DFT results

[rev-vdW-DF2//r²SCAN+rVV10] bare InAs(111)B-(2×2), neutral C atom on As's site, in-plane supercell area 1.92 nm² (remark: r2SCAN+rVV10 missed its lab check): segregation energy from the fifth atomic layer to an adatom's place (negative if favourable) = -0.07 eV, ΔE_seg, 5th atomic layer → outermost-layer site bearing an adatom (< 0 if favourable) = 0.03 eV, segregation energy from the fifth atomic layer to a threefold site in the top atomic layer (negative if favorable) = 0.52 eV, fifth-to-third atomic layer segregation energy ΔE_seg (negative when energetically favored) = -0.22 eV